First-principles data

* Si3≡C• adatom over a second-layer C near the polar-face SiO2/4H-SiC interface, 0.5 Å into the amorphous SiO2 from interface 1, the Si face, (0001), of 4H-SiC against SiO2, total charge 0, reaction: among the atoms of C• + H2O, a step that breaks Si-C and O-H and forms C-H: r2SCAN+rVV10 (remark: one path at one site in one model; a more direct path may be much lower; the start is hardly a minimum; not checked against measurements) activation energy of the forward reaction 0.00 eV